DFT results

Formula  Space group  Method  Result
Sb$_3$O$_2$S$_2$  C2/m, no. 12  r2SCAN+rVV10  imaginary part of the interband dielectric function at 0.5 eV 4.2; imaginary part of the interband dielectric function at 0.75 eV 3.7; imaginary part of the interband dielectric function at 1 eV 4.9; imaginary part of the interband dielectric function at 1.25 eV 4.8; imaginary part of the interband dielectric function at 1.5 eV 3.9; imaginary part of the interband dielectric function at 2 eV 4.1
BaCa$_3$Pd  I4mm, no. 107  r2SCAN+rVV10  imaginary part of the interband dielectric function at 3 eV 3.8; imaginary part of the interband dielectric function at 5 eV 2.4
YIrGaAl$_4$  P4/mmm, no. 123  DFT-r2SCAN  imaginary part of the interband dielectric function at 3 eV 13; imaginary part of the interband dielectric function at 5 eV 13
Zr$_4$Co$_3$Ga$_{16}$  P4/mmm, no. 123  DFT-r2SCAN  imaginary part of the interband dielectric function at 0.5 eV 42; imaginary part of the interband dielectric function at 0.75 eV 39; imaginary part of the interband dielectric function at 1 eV 38; imaginary part of the interband dielectric function at 1.25 eV 36; imaginary part of the interband dielectric function at 1.5 eV 31; imaginary part of the interband dielectric function at 2 eV 25